DFT results

α-phase Ga2O3 (space group R-3c) with 3.12% of the Ga atoms replaced by Ta (1.3×10²¹ cm⁻³), neutral dopants repeated periodically, r2SCAN lattice constants of the undoped host, site symmetry 1, SOC neglected
functional: TASK on r²SCAN geometries
remark: not checked against measurements; another form is close in energy, and other methods may prefer it; dopant states pin the Fermi level, so the carrier count is an estimate
centroid of the third-lowest spin-majority Ta d resonance in the CB relative to E_VBM: 5.99 eV
bottom of the third-lowest majority-spin Ta d level in the conduction band (above the valence band edge): 5.95 eV
top of the third-lowest majority-spin Ta d level in the conduction band (above the valence band edge): 6.01 eV
filling of the third-lowest majority-spin Ta d level in the conduction band: 0.0 %
share on Ta of the third-lowest majority-spin Ta d level in the conduction band: 71 %

zincblende SiC, V_C-P_Si pair, 3C polytype, charge +2, spin 1/2, about C3v symmetry, nucleus: Si with 4 C at 1.87 to 1.91 Å, 3.03 Å from the atom with the most spin, mean of 3 alike
functional: r²SCAN on HSE06 geometries
∫(ρ↑ − ρ↓) dV over the atom's Voronoi cell: 0.017 electrons

bare GaN (10-10) substrate, C atom (bonded to O and 2 C) of intact adsorbed hexafluoroacetylacetone (enol), adsorption density 1.01 nm⁻²
functional: HSE06 ΔSCF on r²SCAN+rVV10 geometries
remark: its lab check passed, but had no case like this; at best metastable, as a reacted form is lower; less sure, as electrons probably drifted into a level that the hole pulls down
C 1s binding energy (referenced to the vacuum level of the adsorbate-free surface, calibrated to one measured line): 292.35 eV

H2O(ad) → OH(ad) + H(ad) on EtCp/Ru(10-15) (EtCp precoverage 1.8 × 10¹⁴ cm⁻²), lateral cell area: 1.69 nm²
functional: harmonic transition-state theory on r²SCAN+rVV10//rev-vdW-DF2
remark: the same calculation in rev-vdW-DF2 missed its lab check on clean surfaces' barriers
log₁₀ of the forward rate constant k_f (s⁻¹) at 200 °C: 7.4
log₁₀ of the forward rate constant k_f (s⁻¹) at 300 °C: 8.3
log₁₀ of the forward rate constant k_f (s⁻¹) at 400 °C: 9.0
log10 of the site-normalized backward rate constant in s⁻¹ at unit coverages, 300 °C: -0.8